Calculated properties

crystal; symmetry; case; functional; electron work function [eV]
Cu3Bi2; P-3m1; sheet, 3 layers; PBE+D3(BJ); 4.14
TiSi; -; (100) surface slab, roughly 10 Å in thickness, outermost Si sites occupied by V; PBEsol; 3.87
CoNi2Si6 (0 0 1) surface; No. 71; 5.7 Å slab; PBEsol; 5.11
CoFe (0 1 0) surface; No. 11; 12.0 Å slab; PBE; 4.83